We ran r2SCAN on Ta3NbV2N3 (space group P1, no. 1) and found that its theoretical density is 11.55 g cm⁻³, its avg. NN distance rNN is 2.074 Å, its a is 4.835 Å, its cell length b is 5.170 Å, its c-axis lattice parameter is 5.173 Å and its mean interatomic distance between niobium and its 3 nearest neighbouring atoms is 2.142 Å.
We ran r2SCAN on TaNbZn2 (space group P4mm) and found that its theoretical density is 10.10 g cm⁻³, its avg. NN distance rNN is 2.758 Å, its mean interatomic distance between tantalum and its 10 nearest neighbouring atoms is 2.809 Å and its mean interatomic distance between niobium and its 10 nearest neighbouring atoms is 2.811 Å.
When Ta2Nb2Ir (space group Fmmm, no. 69) is calculated with r2SCAN, the theoretical density is 14.31 g cm⁻³, the avg. NN distance rNN is 2.792 Å and the mean interatomic distance between niobium and its 14 nearest neighbouring atoms is 3.015 Å.
We ran r2SCAN on BaSrLa2N2Se2 (space group Pc) and found that its theoretical density is 4.955 g cm⁻³, its avg. NN distance rNN is 2.611 Å, its a is 6.408 Å, its cell length b is 10.80 Å, its c-axis lattice parameter is 6.670 Å and its lattice angle β of the conventional cell is 90.31 deg.
We ran r2SCAN+D3(BJ) on Ta8Se3S (space group I4mm) and found that its theoretical density is 12.94 g cm⁻³, its avg. NN distance rNN is 2.672 Å, its a is 4.737 Å, its c-axis lattice parameter is 19.63 Å, its mean interatomic distance between selenium and its 5 nearest neighbouring atoms is 2.701 Å and its mean interatomic distance between sulfur and its 5 nearest neighbouring atoms is 2.573 Å.
When Zr4V8W4CN7 (space group Fmm2, no. 42) is calculated with r2SCAN, the theoretical density is 9.398 g cm⁻³, the avg. NN distance rNN is 2.105 Å, the a is 8.764 Å, the cell length b is 8.771 Å, the c-axis lattice parameter is 14.87 Å and the mean interatomic distance between nitrogen and its 6 nearest neighbouring atoms is 2.209 Å.
We ran PBEsol on Li2Cd2Ti (space group P4/m, no. 83) and found that its theoretical density is 5.460 g cm⁻³, its avg. NN distance rNN is 2.754 Å, its a is 7.579 Å, its c-axis lattice parameter is 3.034 Å and its mean interatomic distance between titanium and its 12 nearest neighbouring atoms is 3.025 Å.
When Cd4ZnSe2S2Te (space group C2) is calculated with r2SCAN, the theoretical density is 5.264 g cm⁻³, the avg. NN distance rNN is 2.563 Å, the a is 6.023 Å, the cell length b is 30.09 Å, the c-axis lattice parameter is 6.021 Å and the lattice angle β of the conventional cell is 90.32 deg.
We ran r2SCAN on Ga3PAs2 (space group Pm, no. 6) and found that its theoretical density is 4.935 g cm⁻³, its avg. NN distance rNN is 2.401 Å, its a is 6.849 Å, its cell length b is 3.957 Å, its c-axis lattice parameter is 9.682 Å and its lattice angle β of the conventional cell is 90.01 deg.
We ran r2SCAN on AgAuSn2 (space group Pnnm) and found that its theoretical density is 9.767 g cm⁻³, its avg. NN distance rNN is 2.835 Å, its mean interatomic distance between gold and its 8 nearest neighbouring atoms is 2.860 Å and its mean interatomic distance between silver and its 8 nearest neighbouring atoms is 2.860 Å.
When InAg (space group Pmma, no. 51) is calculated with r2SCAN, the theoretical density is 9.068 g cm⁻³, the avg. NN distance rNN is 2.933 Å, the mean interatomic distance between silver and its 12 nearest neighbouring atoms is 3.061 Å and the mean interatomic distance between indium and its 12 nearest neighbouring atoms is 3.075 Å.
We ran r2SCAN on Ti3PdNi3P4 (space group Pm, no. 6) and found that its theoretical density is 6.087 g cm⁻³, its avg. NN distance rNN is 2.309 Å, its a is 6.090 Å, its cell length b is 3.596 Å, its c-axis lattice parameter is 6.852 Å and its lattice angle β of the conventional cell is 91.04 deg.
When Ta2Re2W3 (space group Cm, no. 8) is calculated with r2SCAN, the theoretical density is 18.98 g cm⁻³, the avg. NN distance rNN is 2.736 Å, the a is 9.559 Å, the cell length b is 4.481 Å, the c-axis lattice parameter is 5.280 Å and the lattice angle β of the conventional cell is 95.84 deg.
We ran HSE06 on MgGaAlS3Te (space group P1, no. 1) and found that its theoretical density is 3.310 g cm⁻³, its avg. NN distance rNN is 2.342 Å, its a is 5.618 Å, its cell length b is 5.843 Å, its c-axis lattice parameter is 6.464 Å and its mean interatomic distance between sulfur and its 3 nearest neighbouring atoms is 2.346 Å.
When Sr3Ca3As4P2 (space group P-62m, no. 189) is calculated with HSE06, the theoretical density is 3.700 g cm⁻³, the avg. NN distance rNN is 2.736 Å, the a is 7.992 Å, the c-axis lattice parameter is 6.043 Å, the mean interatomic distance between calcium and its 6 nearest neighbouring atoms is 3.055 Å and the mean interatomic distance between strontium and its 6 nearest neighbouring atoms is 3.110 Å.
We ran HSE06 on Mg2GeO4 (space group Fd-3m) and found that its theoretical density is 4.395 g cm⁻³, its avg. NN distance rNN is 1.860 Å, its a is 8.242 Å and its mean interatomic distance between germanium and its 4 nearest neighbouring atoms is 1.778 Å. As measured, it has a density of 4.389 g/cm³ (spinel, single crystal, 298 K) and a = 8.255 Å (spinel, high-pressure phase).
When Ta4Mo2ZnGa3 (space group Amm2, no. 38) is calculated with r2SCAN, the theoretical density is 12.43 g cm⁻³, the avg. NN distance rNN is 2.522 Å, the a is 3.504 Å, the cell length b is 9.553 Å, the c-axis lattice parameter is 9.498 Å and the mean interatomic distance between gallium and its 9 nearest neighbouring atoms is 2.634 Å.
When Al5AsTe3Se (space group Imm2, no. 44) is calculated with PBEsol, the theoretical density is 5.066 g cm⁻³, the avg. NN distance rNN is 2.713 Å, the a is 3.936 Å, the cell length b is 5.582 Å, the c-axis lattice parameter is 20.04 Å and the mean interatomic distance between selenium and its 6 nearest neighbouring atoms is 2.786 Å.
When Co10Ni3Pt3 (space group Imm2, no. 44) is calculated with r2SCAN, the theoretical density is 11.94 g cm⁻³, the avg. NN distance rNN is 2.461 Å, the a is 7.155 Å, the cell length b is 7.273 Å, the c-axis lattice parameter is 7.220 Å and the mean interatomic distance between platinum and its 12 nearest neighbouring atoms is 2.587 Å.
When TiAg4Al (space group Cmmm) is calculated with r2SCAN, the theoretical density is 8.482 g cm⁻³, the avg. NN distance rNN is 2.768 Å, the a is 4.699 Å, the cell length b is 8.986 Å, the c-axis lattice parameter is 4.695 Å and the mean interatomic distance between silver and its 14 nearest neighbouring atoms is 2.971 Å.
We ran r2SCAN on TaV2Ir3Rh3Co3 (space group P-1, no. 2) and found that its theoretical density is 14.27 g cm⁻³, its avg. NN distance rNN is 2.594 Å, its a is 5.253 Å, its cell length b is 5.265 Å, its c-axis lattice parameter is 6.468 Å and its mean interatomic distance between vanadium and its 12 nearest neighbouring atoms is 2.633 Å.
When SnSiO4 (space group Cc, no. 9) is calculated with r2SCAN, the theoretical density is 3.578 g cm⁻³, the avg. NN distance rNN is 1.670 Å, the a is 9.659 Å, the cell length b is 5.031 Å, the c-axis lattice parameter is 8.879 Å and the lattice angle β of the conventional cell is 114.9 deg.
We ran r2SCAN on CaMnIrO4 (space group P2/m, no. 10) and found that its theoretical density is 6.788 g cm⁻³, its avg. NN distance rNN is 2.045 Å, its a is 5.145 Å, its cell length b is 3.190 Å, its c-axis lattice parameter is 5.459 Å and its lattice angle β of the conventional cell is 106.5 deg.
When Zr4Ag3Pd5Sn4 (space group P-43m, no. 215) is calculated with r2SCAN, the theoretical density is 9.524 g cm⁻³, the avg. NN distance rNN is 2.865 Å, the a is 6.661 Å, the mean interatomic distance between palladium and its 8 nearest neighbouring atoms is 2.878 Å and the mean interatomic distance between silver and its 8 nearest neighbouring atoms is 2.896 Å.